When SrZn2PtGe in I4mm is calculated with PET-OMat-S (machine-learned potential) (remark: without LO-TO splitting), the highest zone-center phonon frequency is 209 cm-1. When ordered In0.25Al0.25Ga0.5As in Amm2 is calculated with r2SCAN (remark: without LO-TO splitting), the highest zone-center phonon frequency is 353 cm-1. We ran r2SCAN on Mg2TaN3 in C2/c (remark: without LO-TO splitting) and found that its highest zone-center phonon frequency is 813 cm-1. When CdHg3S3Te in Pmn21 is calculated with PET-OMat-S+D3(BJ) (machine-learned potential) (remark: without LO-TO splitting), the highest zone-center phonon frequency is 274 cm-1.